Calculated properties

According to DFT-r2SCAN, Ir6RhFe2 (space group P-1) has a maximum local spin magnetic moment μ_spin within a sphere of 3.10 Bohr magnetons. At the DFT-r2SCAN level, Rb5P3O10 (space group C2/c) shows a distance between the nearest phosphorus and oxygen atoms of 1.50 Å and a distance between the nearest rubidium and oxygen atoms of 2.73 Å. According to r2SCAN shifted to the HSE06 gap, Er2Ti2O7 (space group Fd-3m) (remark: 4f levels left out) has a long-wavelength refractive index of 2.18, an ε_inf of 4.76, a real refractive index (589 nm) of 2.25, a V-number of 25, an E_onset (direct absorption, α = 1/μm) of 4.50 eV and a calculated absorption onset relative to the band gap of 0.02 eV. According to DFT-r2SCAN, ordered Sr0.25Ca0.75Zn2 (space group R3m) has an unscreened free-electron (Drude) plasma energy of 5.43 eV, a lowest-energy plasmon of 11.37 eV, a plasmonic quality factor −ε_1/ε_2 at 633 nm of 2.0, a solar-weighted absorptance of an optically thick sample of 24 %, a light transmittance τ_v of a 10 nm layer of 37 % and a spectral width of the hyperbolic regime of 0.00 eV.